Formula	Symmetry	Case	Method	Calculated band-gap energy [eV]
MoS$_3$TeW	P3m1, No. 156	+3% isotropic strain within the (0001) plane	r2SCAN	0.00